Calculated properties

1. Li2CrO3 [Cc], (0 1 0) slab, film thickness 4.2 Å: DFT-LDA (remark: doubtful: it includes the strain energy of another functional's geometry) E_surf 1.55 J m-2
2. InGaSb2 [Cm]: AM05 formation energy -0.11 eV atom⁻¹